First-principles data

When LaMo2Si2C [P4/mmm, #123] is calculated with MACE-MPA-0 (machine-learned potential), the shear modulus (Hill average) is 86.98 GPa, the Young's modulus (Hill average) is 224.0 GPa, the elastic constant C11 is 340.9 GPa, the elastic constant C12 is 151.2 GPa, the elastic constant C13 is 99.93 GPa and the elastic constant C33 is 238.5 GPa.
When Sr2LaNbO6 [C2/m] is calculated with MACE-MPA-0 (machine-learned potential), the shear modulus (Hill average) is 43.25 GPa, the Young's modulus (Hill average) is 115.9 GPa, the Poisson's ratio (Hill average) is 0.340, the longitudinal speed of sound in a polycrystal is 5.775 km/s, the transverse speed of sound in a polycrystal is 2.843 km/s and the elastic Debye temperature is 380.3 K.